Calculated properties

At the r2SCAN+rVV10 level, a single Au adatom on the Nb(110) surface shows a distance to the nearest Nb atom (at the easiest hop's saddle) of 2.65 Å, a height above the clean surface's outermost atom (at the easiest hop's saddle) of 2.12 Å, a Bader charge (at the easiest hop's saddle) of -0.73 e and a magnitude of its Hirshfeld spin moment (at the easiest hop's saddle) of 0.00 μB.